cubic SrHfGe2O6 (#216) / MACE-MPA-0 (machine-learned potential) / volume 12 Å³/atom